Computed values

DFT-PBE predicts that a 2D form of AsSbSeTe$_{2}$ (on the lattice of ScSbSeTe2) (remark: doubtful) has an EA of 5.02 eV. DFT-PBE predicts that a sheet of In2Ga4Se3S3 (+3% uniaxial strain along a shortest lattice vector) (remark: doubtful) has an EA of 4.17 eV. DFT-PBE gives a 2D form of InSbTe$_{3}$ (-2% biaxial strain in its plane) (remark: doubtful) an EA of 4.41 eV. HSE06@PBE predicts that a 2D form of InGaSe$_{2}$ (remark: doubtful) has an EA of 4.18 eV. DFT-PBE gives a sheet of SnSe (+2.4% biaxial strain in its plane) an EA of 3.52 eV. DFT-PBEsol predicts that a 2D form of Y$_{2}$Sb$_{4}$Te$_{9}$ (on the lattice of Bi2Sb4Te9) has an EA of 4.20 eV. DFT (LDA) gives a 2D form of TlI an EA of 2.70 eV. optB88-vdW predicts that a 2D form of InTe (on the lattice of InSe) has an EA of 4.00 eV. DFT-PBE predicts that a 2D form of WMoS$_{4}$ (+0.75% biaxial strain in its plane) has an EA of 4.21 eV. DFT (LDA) gives a sheet of ZrS2 (on the lattice of ZrSe2) an EA of 5.41 eV. PBE0@PBE predicts that a 2D form of Mg$_{2}$IBr$_{3}$ (remark: doubtful) has an EA of 2.53 eV. PBE0@PBE gives a sheet of Bi2S3 an EA of 4.85 eV. DFT-PBE gives a 2D form of MoSSe (+1% uniaxial strain in its plane, at right angles to a shortest lattice vector) (remark: doubtful) an EA of 4.32 eV. DFT-PBE gives a 2D form of HfSnSeS$_{3}$ (+0.8% uniaxial strain in its plane, at right angles to a shortest lattice vector) an EA of 6.19 eV. DFT-HSE06 predicts that a 2D form of CdI$_{2}$ has an EA of 3.44 eV. PBEsol+SOC gives a sheet of PtPdSe2S2 (+1.5% uniaxial strain along a shortest lattice vector) (remark: doubtful) an EA of 4.56 eV. DFT-PBEsol predicts that a 2D form of VSeTe (+3% uniaxial strain along a shortest lattice vector, other dimensions held) has an EA of 5.17 eV. DFT-r2SCAN predicts that a 2D form of HfBr$_{2}$ has an EA of 3.40 eV. PBE+rVV10L predicts that a 2D form of Pb$_{3}$GeSSe$_{2}$Te (remark: doubtful) has an EA of 3.53 eV. DFT-r2SCAN predicts that a sheet of GeSe2 (+1.6% biaxial strain in its plane) has an EA of 5.81 eV. HSE06@PBE predicts that a sheet of Mo2S3Se (-1% biaxial strain in its plane) (remark: doubtful) has an EA of 3.33 eV. DFT-PBE gives a 2D form of InS (+1.5% uniaxial strain in its plane, at right angles to a shortest lattice vector, other dimensions held) an EA of 4.75 eV. PW91 predicts that a 2D form of Sb$_{2}$Se$_{3}$ (on the lattice of Sb2S3) has an EA of 4.14 eV. HSE06@PBE predicts that a 2D form of HfNI has an EA of 3.64 eV. DFT-r2SCAN predicts that a 2D form of SnSe$_{2}$ has an EA of 5.23 eV. DFT-HSE06 gives a 2D form of MoTeSe (remark: doubtful) an EA of 4.80 eV. HSE06@PBE predicts that a 2D form of ZnBi$_{2}$Te$_{4}$ has an EA of 4.29 eV. HSEsol predicts that a sheet of GeSnS2Se2 (+2.4% uniaxial strain along a shortest lattice vector) has an EA of 5.58 eV. DFT (LDA) gives a 2D form of Ge$_{2}$SSe an EA of 3.54 eV. DFT-r2SCAN gives a 2D form of AlI$_{3}$ (+1% biaxial strain in its plane) an EA of 3.63 eV. PBE0@PBE predicts that a 2D form of GaSBr (+1% biaxial strain in its plane) has an EA of 4.23 eV. RPBE predicts that a 2D form of GeSe (+3% biaxial strain in its plane) (remark: doubtful: it relaxed to a cell whose proportions differ from the given one's by over 8%) has an EA of 3.43 eV.